amorphous Al2O3 with 7.2 F per nm², bis(ethylcyclopentadienyl)ruthenium adsorbed on a full inhibitor layer of aniline (bound by aniline → aniline*; 0.9 per nm²), 1.11 nm² cell
functional: r²SCAN+rVV10
remark: one patch of a glass that a learned potential made; the slab has a lower form
nearest-neighbour distance from the molecule's H to surface F: 2.30 Å
z-position of the precursor Ru relative to the top heavy atom of the undisturbed layer: 2.3 Å
Bader charge of the adsorbate: 0.02 e